hexagonal WSSe in P-6m2, No. 187, Bi substitutional on Se (BiSe), Bi doping level: 12.5% | mBEEF (remark: doubtful: the moment doesn't fit the electron count, so bands are partly filled on this k-mesh) | net spin moment of the cell: 0.751 μB | largest spin moment on one atom: 0.101 μB
Ba3W2O9 in R-3c, Rh substituting for W, 1 in 4 | DFT (r2SCAN) | net spin moment of the cell: 3 μB | largest spin moment on one atom: 1.093 μB
pyrite-type SnO2 in Pa-3, Y substituting for Sn, 1 in 8 | DFT (PBEsol) | net spin moment of the cell: 1 μB | largest spin moment on one atom: 0.086 μB
rhombohedral ordered Cd0.6Zn0.4S in R3m, No. 160, P substitutional on S (PS) (site 5 of 5), P doping level: 5% | hybrid DFT (HSE06) (remark: doubtful) | net spin moment of the cell: 0.000 μB | largest spin moment on one atom: 0.001 μB
Al7P4As2Sb in R3m, neutral P vacancy (site 3 of 4), 56-atom cell | B3LYP (remark: doubtful) | net spin moment of the cell: 0.500 μB | largest spin moment on one atom: 0.063 μB
tetragonal AgBiF4 in I4_1md, No. 109, Sn substitutional on Bi (SnBi), substituted fraction x = 1/4 | DFT (LDA) (remark: doubtful) | net spin moment of the cell: 0.333 μB | largest spin moment on one atom: 0.227 μB
orthorhombic ordered Sc0.25Ga0.25Al0.5N in Cmmm, No. 65, neutral Sc-site vacancy (VSc), simulation box of 32 atoms | DFT (r2SCAN) | net spin moment of the cell: 2.959 μB | largest spin moment on one atom: 0.327 μB
Li2PtF6 in P42/mnm, neutral H interstitial, 36-atom cell | N12 | net spin moment of the cell: 1 μB | largest spin moment on one atom: 0.316 μB
trigonal ordered Ga0.25Al0.75As in P3m1, No. 156, Sn substitutional on Ga (SnGa) (site 2 of 2), Sn doping level: 25% | DFT (r2SCAN) (remark: doubtful: the moment doesn't fit the electron count, so bands are partly filled on this k-mesh) | net spin moment of the cell: 0.714 μB | largest spin moment on one atom: 0.157 μB
trigonal BaOsCoO6 in P312, No. 149, neutral F interstitial (F_i), simulation box of 27 atoms | DFT (r2SCAN) | net spin moment of the cell: 2 μB | largest spin moment on one atom: 0.493 μB
rhombohedral ordered Mg0.5Cd0.5Se0.75Te0.25 in R3m, No. 160, Bi substitutional on Te (BiTe), substituted fraction x = 1/4 | r²SCAN+D4 (remark: doubtful: the moment doesn't fit the electron count, so bands are partly filled on this k-mesh) | net spin moment of the cell: 0.778 μB | largest spin moment on one atom: 0.236 μB
tetragonal CoPtNi2Al4 in P4mm, No. 99, Mn substitutional on Co (MnCo), substituted fraction x = 1/4 | DFT (PBEsol) (remark: doubtful) | net spin moment of the cell: 0.000 μB | largest spin moment on one atom: 0.000 μB
K2MgC2O6 in R-3m, Ga substituting for Mg, 1 in 4 | rev-vdW-DF2 | net spin moment of the cell: 0.999 μB | largest spin moment on one atom: 0.444 μB
SbTeCl, neutral Te-on-Cl antisite defect (TeCl) in a sheet, simulation box of 36 atoms | DFT (PBEsol) | net spin moment of the cell: 0.998 μB | largest spin moment on one atom: 0.184 μB
rhombohedral KGdS2 in R-3m, No. 166, N substitutional on S (NS), N doping level: 12.5% | DFT (r2SCAN) (remark: doubtful) | net spin moment of the cell: 27 μB | largest spin moment on one atom: 7.001 μB
stannite Cu2ZnSiTe4, vanadium substitutional on Si, substituted fraction x = 1/4 | r²SCAN+rVV10 (remark: doubtful: the moment doesn't fit the electron count, so bands are partly filled on this k-mesh) | net spin moment of the cell: 1.755 μB | largest spin moment on one atom: 2.008 μB
MgVO3 in Cmcm, Sc substituting for V, 1 in 8 | DFT (PBEsol) | net spin moment of the cell: 6 μB | largest spin moment on one atom: 0.711 μB
monoclinic SrTi2O5 in C2, No. 5, neutral O-site vacancy (VO) (site 5 of 8), simulation box of 48 atoms | r²SCAN+D3(BJ) | net spin moment of the cell: 2 μB | largest spin moment on one atom: 0.653 μB
Ca3MgO4 in Pmmm, Li substituting for Mg, 1 in 4 | DFT (PBEsol) (remark: doubtful) | net spin moment of the cell: 0.447 μB | largest spin moment on one atom: 0.039 μB
InSn2Br5 in Fmmm, Zn substituting for In, 1 in 4 | hybrid DFT (HSE06) (remark: doubtful) | net spin moment of the cell: 1 μB
Ba2V2O7 in C2/m, K substituting for Ba, 1 in 6 | DFT (PBEsol) | net spin moment of the cell: 1 μB | largest spin moment on one atom: 0.069 μB
cubic Fe3O4 in Fd-3m, No. 227, Zr substitutional on Fe (ZrFe) (4-fold site), Zr doping level: 4.17% | hybrid DFT (HSE06) | net spin moment of the cell: 98 μB | largest spin moment on one atom: 4.068 μB
monoclinic PbC2N2S2 in C2/c, No. 15, neutral N-site vacancy (VN), simulation box of 28 atoms | DFT (r2SCAN) | net spin moment of the cell: 1 μB | largest spin moment on one atom: 0.184 μB
corundum-type In2O3, Re substitutional on In (ReIn), substituted fraction x = 1/16 | DFT (PBEsol) (remark: doubtful: the moment doesn't fit the electron count, so bands are partly filled on this k-mesh) | net spin moment of the cell: 2.958 μB | largest spin moment on one atom: 1.587 μB